Formula  Symmetry  System  Functional  Remark  Result
Zr–Tc pair (neutral atoms, isolated)  -  collision: head-on, energy: CM frame, electronic state: lowest found  scalar-relativistic LDA  not checked against measurements  distance of closest approach r_0 at E = 1 eV 1.545 angstrom; distance of closest approach r_0 at E = 3 eV 1.516 angstrom; distance of closest approach r_0 at E = 10 eV 1.436 angstrom; distance of closest approach r_0 at E = 30 eV 1.305 angstrom; distance of closest approach r_0 at E = 100 eV 1.103 angstrom; distance of closest approach r_0 at E = 300 eV 0.899 angstrom
polar o-HfO2 with 9.38% of the cations replaced by Ti  -  zero stress, one Hf29Ti3O64 special quasirandom structure (SQS)  DFT (LDA)  not checked against measurements  bulk modulus (Voigt–Reuss–Hill average) 220 GPa; shear modulus (Voigt–Reuss–Hill average) 116 GPa
the gas-phase reaction BiCl2(OSiMe3) → BiCl2 + OSiMe3  -  -  ωB97M-V//PBE0-D3(BJ)  not checked against measurements  bond dissociation enthalpy (BDE) at 298 K 319.3 kJ mol⁻¹; reaction free energy at 298 K and 1 bar 264 kJ mol⁻¹; reaction free energy at 500 K and 1 bar 225 kJ mol⁻¹; reaction free energy at 700 K and 1 bar 185 kJ mol⁻¹
RuAl  Pm-3m  cleavage on the (111) plane, cut between atomic planes 0.86 Å apart, with Ru outermost on one side and Al on the other  RPBE on rescaled r2SCAN geometries  not checked against measurements  relaxed work of separation W_sep in the 1×1 surface cell (both surfaces combined) 5.22 J m⁻²; unrelaxed work of separation (both surfaces combined) 5.43 J m⁻²; σ_max of the rigid traction–separation curve (estimated at the r²SCAN peak position) 30.8 GPa
AlAs  F-43m  coherent twin boundary on (111), a rotation twin, with 10×10²⁰ free electrons per cm³  HSE06 on r2SCAN geometries  not checked against measurements; the cell has little or no gap  planar fault energy 29.4 mJ/m²
free-standing (100) film of 8 cation layers cut from body-centred tetragonal (P42/mnm) AlN  -  bare slab, Miller indices for a 5.3 × 5.3 × 3.1 Å cell  r2SCAN on r2SCAN+rVV10 geometries  not checked against measurements  surface energy σ (mean of both faces) 1.76 J m⁻²; E_rel (ref. bulk WZ, P63mc) 287.9 meV per cation; energy of the crystal that it was cut from relative to the bulk wurtzite (P63mc) phase 63.7 meV per cation; unsigned vacuum potential jump ΔV_vac between opposite faces 0.00 eV
an isolated pair of neutral Mg and Kr atoms  -  lowest electronic state found, relative to the separate atoms  scalar-relativistic PBE0  not checked against measurements  interaction potential at an internuclear distance of 0.5 Å 906.2 eV; interaction potential at an internuclear distance of 0.6 Å 529.2 eV; interaction potential at an internuclear distance of 0.7 Å 312.6 eV; interaction potential at an internuclear distance of 0.8 Å 193.9 eV; interaction potential at an internuclear distance of 0.9 Å 127.5 eV; interaction potential at an internuclear distance of 1 Å 87.99 eV
gas-phase dissociative ionization e⁻ + RuCpCl → RuCp⁺ + Cl + 2 e⁻  -  -  CCSD(T)//ωB97X-D3(BJ)  not checked against measurements; some of this molecule's thresholds have a large triples correction  reaction threshold energy from thermochemistry at 0 K 10.72 eV
alpha-W  -  (001) single crystal, in-plane transport perpendicular to [100], fully diffuse surface scattering (p = 0)  r2SCAN + a Boltzmann size-effect model  not checked against measurements  295 K resistivity of a square nanowire, 5 nm × 5 nm cross-section 24.6 μΩ-cm; 295 K resistivity of a square nanowire, 10 nm × 10 nm cross-section 15.2 μΩ-cm; 295 K resistivity of a square nanowire, 20 nm × 20 nm cross-section 10.1 μΩ-cm
2H-MoS2  P63/mmc, hexagonal  nickel interstitial (Ni_{i}), under the most favourable growth conditions for the dopant, Δμ_Ni = 0 eV relative to the elemental phase  r2SCAN+rVV10 with HSE06 band edges  a lower state may be missing; not checked against measurements  formation energy (charge +1, Fermi level at VBM) 0.16 eV; formation energy (charge 0, Fermi level at VBM) 0.35 eV; ΔH_f (E_F = E_VBM + E_g/2) 0.35 eV
the gas-phase ion-pair formation e⁻ + BMe(OH)2 → BMe(OH)⁺ + OH⁻ + e⁻  -  -  ωB97M-V//ωB97X-D3(BJ)  not checked against measurements  reaction threshold energy from thermochemistry at 0 K 10.67 eV
layer of adsorbed C6H6 on Si-terminated C49 TiSi2(021) (lattice parameters a < c < b)  -  slab cell with a surface area of 1.9 nm²  r2SCAN+rVV10//rev-vdW-DF2  not checked against measurements  coverage-averaged adsorption energy at 0.5/nm², per adsorbate, negative when stable -0.51 eV; coverage-averaged adsorption energy at 1.1/nm², per adsorbate, negative when stable -0.50 eV; coverage-averaged adsorption energy at 1.6/nm², per adsorbate, negative when stable -0.51 eV; coverage-averaged adsorption energy at 2.1/nm², per adsorbate, negative when stable -0.50 eV
Mo3Al  Pm-3n  Cl trapped at a vacancy of Mo, Cl next to 3 Al and 6 Mo  DFT-r2SCAN  -  Cl vibrational energy ħω (lowest of three modes, frozen host lattice) 15 meV; Cl vibrational energy ħω (middle of three modes, frozen host lattice) 28 meV; highest Cl vibrational frequency ħω in the rigid-lattice approximation 34 meV
single Ir adatom on a pseudomorphic Cu bilayer on Ir(111)  -  -  DFT-PBEsol  the same calculation in r2SCAN+rVV10 missed its lab check on metal adatoms; the adatom is metastable, as it's lower once it enters or rearranges the surface; it's partly embedded in the top layer; the added element's arrangement is assumed  energy of adsorption from the free atom (negative for stable adsorption) -5.749 eV
a-HfO2 functionalized with OH at 6.7 groups/nm²  -  Xe atom (no bond to the surface) of reacted XeF2 (split into Xe (with no bond to the surface) and 2 × F (on Hf)), coverage = 0.84/nm2  HSE06 ΔSCF on r2SCAN+rVV10 geometries  its lab check passed, but had no case like this; one small patch, and a learned potential made the glass; other products may be lower  Xe 3d5/2 core-level binding energy (CLBE, from the surface's pre-adsorption vacuum level, aligned to one measured peak) 674.60 eV
InGaZnO4 in the amorphous state  -  O atom (bonded to 1 In, 1 Ga and 1 Zn; 3.81 Å from the defect) at interstitial H (charge +1; as a hydroxyl; nearest metals Zn at 2.3 Å, Zn at 2.6 Å, Zn at 2.6 Å, Zn at 2.7 Å and Ga at 2.8 Å)  DFT-r2SCAN  not checked against measurements; a learned potential made the glass; without the cell's charged background, about 0.2 eV higher per unit of positive charge; with the core hole its sign may differ  initial-state ΔBE(O 1s) vs. the O mean in the defect-free film -0.26 eV; initial-state contribution to the O 1s binding energy shift, referenced to the same atom with no defect present 0.02 eV